[r2SCAN+rVV10] Cd₀.₈₉₆Zn₀.₁₀₄S [P6₃mc], random mixed crystal: average first-neighbour Cd–S interatomic distance = 2.53 Å, average first-neighbour Zn–S interatomic distance = 2.35 Å